Simulation summary

We ran vdW-DF3-opt1 on HgMg2S2Te [P3m1] (-0.5% uniaxial strain along [0001]) and found that its E(ε) − E(0) is 0.144 meV atom⁻¹ and its uniaxial stress (tension positive) is -0.273 GPa.